{"formula": "InPS", "sg": "P2₁/m", "xc": "PET-OMAD-S (machine-learned potential)", "remark": "without LO-TO splitting", "highest Γ-point phonon frequency [cm⁻¹]": 364}
{"formula": "La6IrO12", "sg": "R-3", "case": "+1.6% uniaxial strain along [0001]", "xc": "r2SCANh", "largest atomic spin magnetic moment [μB]": 1.461, "strain-induced change in total energy [meV atom⁻¹]": 1.935, "uniaxial stress σ (positive in tension) [GPa]": 2.386}
{"formula": "ZnSb₂Te", "sg": "R3m", "xc": "PBEsol+D3", "remark": "doubtful: the gap is so narrow that the bands may be crossed or inverted", "calculated smallest valence-to-conduction band gap at the same k-point [eV]": 0.393}
{"formula": "AlB2-type VB₂", "sg": "P6/mmm", "case": "[0001]–[11̄00] shear strain: +1.5%", "xc": "PET-MAD-S 1.6 (machine-learned potential)", "lowest zone-center optical phonon frequency (negative if imaginary) [cm⁻¹]": 449.0}